Simulation summary

r²SCAN+rVV10 predicts that Ba2Bi2OSe4 (#11) has a mean atomic volume of 28.8 Å³ per atom.
r²SCAN+rVV10 gives Ni2MoS5 (#10) a density of 4.62 g/cc, a signed distance to the hull of all other phases (positive above) of 84 meV atom⁻¹, a cohesive energy Ec of 4.50 eV/atom and a DOS at the Fermi level of 0.20 per eV per atom.